Compound  Symmetry  Theory  Computed band gap [eV]
AgGa5S8  P-4  HSE  2.23
Na4(BH4)3Br  P2/c  HSE  7.05
K2HfO3  P63/mcm  an optimally tuned hybrid with spin-orbit coupling  6.89
W2MoTe6  Cm  HSE  1.35
V3Mo2O12  Pbcn  r²SCAN  0.00
SrBe4O5  Pmn21  r²SCAN  3.86
Al3RhS6  R3  HSE  2.53
Zn4In8Se15S  R3m  r²SCAN  0.79